1. film of calcium(001) on ditungsten boride (101): r2SCAN+rVV10 work of separation W$_{sep}$ 2.30 J/m2, min(W$_{sep}$, 2γ_metal) 1.10 J/m2, wetting angle 0 degrees, interfacial distance 2.19 Å
2. Pm-3m NiAl(110) on I-42m Cu2CdSnTe4(001): r2SCAN+rVV10 (remark: this method failed a lab check: work of separation) work of separation W$_{sep}$ 1.26 J/m2
3. bilayer YAgP2Se6: r2SCAN+rVV10 (remark: this method failed a lab check: work of separation) ideal work of separation 0.251 J/m2
4. tetragonal tantalum dioxide (100)/cubic SmRh(111) stack: r2SCAN+rVV10 work of separation W$_{sep}$ 2.17 J/m2, shortest interfacial contact distance 2.16 Å, contact potential 0.84 eV
5. hexagonal molybdenum diselenide (0001)/rhombohedral MgAl$_2$Se$_4$(0001) stack: r2SCAN+rVV10 work of separation W$_{sep}$ 0.24 J/m2, shortest interfacial contact distance 3.67 Å, interface dipole Δ 0.10 eV
6. tetragonal Y$_2$BiO$_2$(101)/orthorhombic dinickel silicide (100) stack: r2SCAN+rVV10 work of separation W$_{sep}$ 1.86 J/m2, shortest interfacial contact distance 1.98 Å, contact potential -1.14 eV
7. Pm-3m YbHg(110) on R-3m Sb2Te2Se(0001): r2SCAN+rVV10 (remark: this method failed a lab check: work of separation) work of separation W$_{sep}$ 0.97 J/m2
8. Fm-3m Li3Sb(111) on P41212 TeO2(100): r2SCAN+rVV10 work of separation W$_{sep}$ 1.67 J/m2, shortest interfacial contact distance 1.84 Å, interface dipole Δ -0.21 eV